Computed values

Calculations on PbSe (I213) with DFT (PBE) yield a crystallographic density Dx of 8.50 g/cc, a formation energy with respect to competing phases of 231 meV per atom and a cohesive energy per atom of 3.12 eV per atom. In experiments on PbSe (Fm-3m), the cohesive energy is 523 kJ/mol (heats of formation). In experiments on PbSe (rock salt, Fm-3m), the density is 8.26 g/cm³.
Calculations on PdYGe (Imm2) with DFT (r2SCAN) yield a crystallographic density Dx of 7.63 g/cc, a formation energy with respect to competing phases of -51 meV per atom, a cohesive energy per atom of 5.08 eV per atom and a density of states at the Fermi level of 0.37 per eV per atom.